crystal	symmetry	case	method	remark	⁹¹Zr hyperfine interaction tensor eigenvalue closest to zero [MHz]	intermediate-magnitude principal value of the ⁹¹Zr hyperfine tensor [MHz]	largest-magnitude principal value of the ⁹¹Zr hyperfine tensor [MHz]
monoclinic zirconium oxide	No. 14	$\mathrm{Sc_{Zr}}$–$\mathrm{V_{O}}$ pair, charge +2, spin 1/2, on the O site with 3 Zr at a mean 2.09 Å, about C1 symmetry, nucleus: Zr with 7 O at 2.05 to 2.36 Å, 2.36 Å from the atom with the most spin	HSE06	the isotropic part is numerically unsure by about 3 MHz; the isotropic part lacks core polarization	6.70	8.47	8.83